Simulation summary

Within MACE-MPA-0 (machine-learned potential), a neutral titanium-site vacancy in TiCoSi (P4/nmm) (24-atom cell, μ_i = μ_i(pure element)) is found to have a defect formation enthalpy ΔH_f of 3.49 eV.